{"formula": "AcCN2F", "sg": "P2_1/m", "case": "neutral native C interstitial, 40-atom host supercell, chemical potentials taken from the elemental phases", "xc": "DFT (r2SCAN)", "E_f [eV]": 4.14}
{"formula": "SnPt2S4Se2", "sg": "P3m1", "case": "neutral vacant S site (site 4 of 4), 36-atom host supercell, chemical potentials taken from the elemental phases", "xc": "DFT (LDA)", "remark": "doubtful: it includes the strain energy of another functional's geometry", "E_f [eV]": 2.47}
{"formula": "technetium(III) chloride", "sg": "C2/m", "case": "neutral Cl-on-Tc antisite defect, 32-atom cell, Cl-rich growth conditions", "xc": "rev-vdW-DF2", "remark": "doubtful: it includes the strain energy of another functional's geometry", "E_f [eV]": -1.28}
{"formula": "Ga2PAs", "sg": "Pmc2_1", "case": "neutral vacant Ga site (site 3 of 4), 32-atom host supercell, chemical potentials taken from the elemental phases", "xc": "PET-OMat-S+D3(BJ) (machine-learned potential)", "E_f [eV]": 3.19}
{"formula": "Sr2Ir3AgSn4", "sg": "P-4m2", "case": "neutral Ag-on-Sn antisite defect (site 1 of 3), 30-atom host supercell, chemical potentials taken from the elemental phases", "xc": "rev-vdW-DF2", "remark": "doubtful: it includes the strain energy of another functional's geometry", "E_f [eV]": 1.02}
{"formula": "PdCu6", "sg": "R-3m", "case": "neutral vacant Pd site, 28-atom cell, Cu-rich growth conditions", "xc": "hybrid DFT (HSE06)", "remark": "doubtful: it includes the strain energy of another functional's geometry", "E_f [eV]": 0.75}
{"formula": "Pd8InSn2", "sg": "Immm", "case": "neutral Sn vacancy, 33-atom cell, from the pure elements", "xc": "DFT (r2SCAN)", "E_f [eV]": 3.32}
{"formula": "HgZn3Te4", "sg": "Pm", "case": "neutral vacant Zn site (site 2 of 3), 32-atom host supercell, chemical potentials taken from the elemental phases", "xc": "MACE-MPA-0 (machine-learned potential)", "E_f [eV]": 1.62}